## Ru4Cu3Ag (R-3m)
DFT-PBEsol results
density: 11.07 g/cm³
mean distance to the nearest neighbour: 2.631 Å
lattice constant a: 5.262 Å
lattice constant c: 13.19 Å
mean distance from Cu to its 12 nearest neighbours: 2.651 Å
mean distance from Ag to its 12 nearest neighbours: 2.651 Å

## SnSi4GeC4 (Cm)
DFT-PBE results
density: 4.394 g/cm³
mean distance to the nearest neighbour: 1.974 Å
lattice constant a: 11.22 Å
lattice constant b: 3.273 Å
lattice constant c: 8.225 Å
β of the conventional cell: 118.4 °

## normal spinel SnMg2O4
DFT-PBE results
density: 4.712 g/cm³
mean distance to the nearest neighbour: 2.024 Å
lattice constant a: 8.672 Å
mean distance from Mg to its 6 nearest neighbours: 2.104 Å
lab value: density = 4.864 g/cm³ (spinel, X-ray density), a = 8.65 Å (spinel)

## Fe2AlCo3 (P-3m1)
DFT-PBEsol results
density: 7.789 g/cm³
mean distance to the nearest neighbour: 2.430 Å
lattice constant a: 3.982 Å
lattice constant c: 4.899 Å
mean distance from Fe to its 8 nearest neighbours: 2.438 Å
mean distance from Al to its 8 nearest neighbours: 2.451 Å

## Na2Se3 (Cmc21)
DFT (r2SCAN) results
density: 3.815 g/cm³
mean distance to the nearest neighbour: 2.661 Å
lattice constant a: 7.391 Å
lattice constant b: 9.488 Å
lattice constant c: 7.023 Å
mean distance from Se to its nearest neighbour: 2.406 Å

## ZnCo4FeO8 (R3m)
DFT-PBEsol results
density: 6.231 g/cm³
mean distance to the nearest neighbour: 1.906 Å
lattice constant a: 5.680 Å
lattice constant c: 13.88 Å
mean distance from Fe to its 4 nearest neighbours: 1.906 Å
mean distance from Co to its 4 nearest neighbours: 1.904 Å

## Si7Ge (P-43m)
DFT-PBE results
density: 2.675 g/cm³
mean distance to the nearest neighbour: 2.380 Å
lattice constant a: 5.508 Å
mean distance from Ge to its 4 nearest neighbours: 2.415 Å
mean distance from Si to its 4 nearest neighbours: 2.381 Å

## ZrHf3Si4C8 (Cm)
DFT-PBEsol results
density: 6.870 g/cm³
mean distance to the nearest neighbour: 1.954 Å
lattice constant a: 21.63 Å
lattice constant b: 3.290 Å
lattice constant c: 5.817 Å
β of the conventional cell: 102.8 °

## Ga2BSbP2 (P1)
DFT (LDA) results
density: 5.019 g/cm³
mean distance to the nearest neighbour: 2.149 Å
lattice constant a: 6.337 Å
lattice constant b: 6.469 Å
lattice constant c: 6.496 Å
mean distance from P to its nearest neighbour: 1.993 Å

## In2Ga2Sb3P (R3m)
DFT-PBE results
density: 5.178 g/cm³
mean distance to the nearest neighbour: 2.627 Å
lattice constant a: 4.432 Å
lattice constant c: 43.28 Å
mean distance from P to its 4 nearest neighbours: 2.596 Å
mean distance from Sb to its 4 nearest neighbours: 2.753 Å

## L10 AuPd
DFT-PBE results
density: 15.07 g/cm³
mean distance to the nearest neighbour: 2.867 Å
mean distance from Pd to its 12 nearest neighbours: 2.870 Å
mean distance from Au to its 12 nearest neighbours: 2.870 Å

## Ga5AlN6 (P31m)
DFT-PBE results
density: 5.497 g/cm³
mean distance to the nearest neighbour: 1.940 Å
lattice constant a: 5.547 Å
lattice constant c: 5.211 Å
mean distance from Ga to its 4 nearest neighbours: 1.970 Å

## PdCuNiCo (Pmm2)
DFT-PBE results
density: 9.649 g/cm³
mean distance to the nearest neighbour: 2.510 Å
lattice constant a: 2.641 Å
lattice constant b: 3.538 Å
lattice constant c: 10.59 Å
mean distance from Cu to its 12 nearest neighbours: 2.603 Å

## Pb8SeS3Te4 (I4/mmm)
DFT (r2SCAN) results
density: 7.744 g/cm³
mean distance to the nearest neighbour: 3.134 Å
lattice constant a: 8.922 Å
lattice constant c: 12.62 Å
mean distance from Se to its 6 nearest neighbours: 3.199 Å
mean distance from S to its 6 nearest neighbours: 3.140 Å

## LaLiKCsCl6 (I-4m2)
DFT-PBE results
density: 2.841 g/cm³
mean distance to the nearest neighbour: 2.859 Å
mean distance from Cs to its 12 nearest neighbours: 3.800 Å
mean distance from K to its 12 nearest neighbours: 3.800 Å

## CdZn3Mg2O6 (Cm)
DFT (r2SCAN) results
density: 4.997 g/cm³
mean distance to the nearest neighbour: 1.982 Å
lattice constant a: 12.07 Å
lattice constant b: 3.301 Å
lattice constant c: 7.794 Å
β of the conventional cell: 104.1 °